Compound	Space group	System	Theory	Calculated Kane energy of the transition across the least direct gap [eV]
rhombohedral LaKS2	R-3m, #166	gap: HSE06, wavelength: 589, thickness: 500	r2SCAN meta-GGA	1.46
2H-GaS	-	gap: HSE06, wavelength: 589, thickness: 500	r2SCAN+rVV10	2.53
tetragonal ordered Mg0.8Cd0.2Te	I-4, #82	gap: HSE06, wavelength: 589, thickness: 500	r2SCAN meta-GGA	12.28
orthorhombic TiHf2O6	Pbcn, #60	gap: HSE06, wavelength: 589, thickness: 500	r2SCAN meta-GGA	0.00
cubic spinel In2ZnO4	-	gap: HSE06, wavelength: 589, thickness: 500	r2SCAN meta-GGA	0.00
tetragonal Ga2ZnSiAs4	I-42m, #121	gap: HSE06, wavelength: 589, thickness: 500	r2SCAN meta-GGA	5.39
triclinic Al7Ge8SbO28	P1, #1	gap: HSE06, wavelength: 589, thickness: 500	r2SCAN meta-GGA	0.06
Sr3WO6	P21/c	gap: HSE06, wavelength: 589, thickness: 500	r2SCAN meta-GGA	0.00